DFT results

* ordered Hf0.5Zr0.5C(110) slab in P4/mmm, tetragonal, 4.6 Å film: LDA surface energy 2.12 J/m²
* Mo3W4(110) slab in I4/mmm, tetragonal, 6.7 Å film: PBEsol surface energy 3.50 J/m²
* anhydrite (CaSO4) in Cmcm, (001) surface, 7.0 Å film: r2SCAN surface energy 0.43 J/m²
* Si4CGe3(010) slab in Cm, monoclinic, 5.5 Å film: r2SCAN+D3(BJ)-ATM (remark: doubtful: it includes the strain energy of another functional's geometry) surface energy 1.22 J/m²
* Ta3Ge4Si2 in C2, (001) surface, 20.0 Å film: PET-OMat-S (machine-learned potential) surface energy 1.75 J/m²
* ZnCu3Ce2(010) slab in Cm, monoclinic, 8.8 Å film: PBEsol surface energy 1.56 J/m²
* In2Al3As5 in I-4m2, (100) surface, 4.1 Å film: SevenNet-l3i5 (machine-learned potential) surface energy 0.48 J/m²
* antifluorite dimagnesium germanide(111) slab in Fm-3m, cubic, 7.3 Å film: PBEsol surface energy 0.65 J/m²
* wurtzite gallium mononitride(10-10) slab in P63mc, hexagonal, 8.4 Å film: optB88-vdW (remark: doubtful: it includes the strain energy of another functional's geometry) surface energy 1.83 J/m²
* nantokite (copper monochloride), (110)-oriented surface, 7.7 Å film: PBE surface energy -0.02 J/m²
* SnAg3(100) slab in Pmmn, orthorhombic, 4.8 Å film: PBE (remark: doubtful: it includes the strain energy of another functional's geometry) surface energy 0.51 J/m²
* PtNiSi2 in Pmc21, (010) surface, 5.7 Å film: SevenNet-l3i5 (machine-learned potential) surface energy 1.80 J/m²
* TaInO2S2(100) slab in Cmmm, orthorhombic, 13.5 Å film: PBE surface energy 0.75 J/m²
* B2 nickel monoaluminide(101) slab, 12.2 Å film: PET-OMat-S (machine-learned potential) surface energy 1.57 J/m²
* zinc germanium diarsenide (ZnGeAs2) in R3m, rhombohedral, (11-20)-oriented surface, 8.0 Å film: PET-MAD-S 1.6 (machine-learned potential) surface energy 0.64 J/m²
* monoclinic zirconium oxide(001) slab in P21/c, monoclinic, 5.2 Å film: PBEsol surface energy 1.32 J/m²; vs experimental value: ZrO2 (monoclinic, P21/c): mean surface energy = 3.4 J/m² (surface enthalpy, anhydrous surface, averaged over facets, calorimetry on nanoparticles)